Computed values

Calculations on the (100) surface of V11Ge8 [Pnma] with RPBE (remark: on (100), next to V) yield a RPBE energy barrier for N2 dissociation from the molecularly adsorbed state of 1.03 eV. With r2SCAN+rVV10, we obtain for LaZnSbO [No. 129] a calculated smallest direct gap of 0.18 eV. With r2SCAN+rVV10, we obtain for RhAl31Bi16Sb16 [C2] a shear modulus G of 26 GPa and an elastic modulus of 66 GPa. With r2SCAN meta-GGA, we obtain for TaCoSi [No. 62] a Fermi velocity (RMS average) of 2.23 10⁵ m/s, a plasma frequency for light polarized along a of 1.18 eV, a plasma frequency ωp along b of 1.75 eV and a ħω_p,c of 1.45 eV. Calculations on Cu3VSe2S2 [No. 35] with HSE06 hybrid DFT yield a magnetic moment per atom of 0.0 μB/atom. Calculations on Fe8Co [R-3] with r2SCAN meta-GGA yield a magnetic moment per atom of 2.6 μB/atom. Calculations on W15Mo16Fe [No. 216] with DFT (PBEsol) yield a bulk elastic modulus of 295 GPa. With r2SCAN meta-GGA, we obtain for the (102) facet of ScMoGe [No. 62] a γ_surf of 2.1 J/m^2. With r2SCAN meta-GGA, we obtain for ZrCoNi [No. 74] a bulk elastic modulus of 165 GPa. With DD-r2SCANH with spin-orbit coupling, we obtain for Cu2MgIn2S5 [Cm] a calculated energy band gap of 1.4 eV. Calculations on the (100) surface of LaNiSb2 [P4/nmm] (no spin) with r2SCAN+rVV10 yield a γ_surf of 1.0 J/m^2. With r2SCAN meta-GGA, we obtain for Rh6ZnIn5 [No. 65] an E_form of -0.5 eV per atom. With r2SCAN meta-GGA, we obtain for the (112) facet of Zr4PtAl [No. 97] an E_vac − EF of 3.8 eV. With HSE06 hybrid DFT, we obtain for Pb3As2Te2S4 [No. 166] a calculated smallest direct gap of 0.61 eV. Calculations on Sr4CaO5 [No. 87] with the study of doping limits (r2SCAN, against HSE06's band edges) yield an n-type doping limit below the CBM of -0.06 eV and an E_pin(p-type) − E_VBM of 0.26 eV. With r2SCAN meta-GGA, we obtain for MgZn4O5 [No. 36] an E_form of -1.9 eV per atom. With HSE06 hybrid DFT, we obtain for YGa3N4 [No. 8] a calculated smallest direct gap of 2.87 eV and a calculated band-gap energy (incl. SOC) of 2.55 eV. Calculations on the (20-1) facet of CuBSeS [No. 9] with r2SCAN meta-GGA yield a γ_surf of 0.3 J/m^2. With r2SCAN+rVV10, we obtain for KV3O8 [No. 11] a magnetic moment per atom of 0.0 μB/atom. With r2SCAN meta-GGA, we obtain for MnCoGa [No. 164] a largest atomic magnetic moment of 3.54 μ_B, a magnetic polarization J of 0.00 T, a magnitude of the spin polarization at the Fermi level of 0.00 % and an energy of the lowest non-ferromagnetic order relative to the ferromagnetic state of -25 meV per magnetic atom. With r2SCAN meta-GGA, we obtain for Ag2Zn2TeO6 [No. 12] a shear modulus G of 25 GPa and an elastic modulus of 67 GPa. Calculations on the (114) facet of Sr3Pd4Sb4 [No. 71] with r2SCAN meta-GGA yield a γ_surf of 0.7 J/m^2. With r2SCAN meta-GGA, we obtain for the (10-1) surface of HfZr2C2 [C2/m] a γ_surf of 2.0 J/m^2. With HSE06 hybrid DFT, we obtain for HgO [No. 139] a magnetic moment per atom of 0.0 μB/atom.